Computed values

r2SCAN+rVV10 predicts that YTiSi in P4/nmm has a largest atomic magnetic moment of 0.70 μB, a volume magnetization μ0M of 0.09 T, a magnitude of the spin polarisation of the Fermi-level density of states of 30 % and an energy by which FM order is favored over the best competing order of 6 meV per magnetic atom.
r2SCAN+rVV10 predicts that the (11-1) surface of NaGeNbO5 in Cc has an E_surf of 1.25 J/m^2.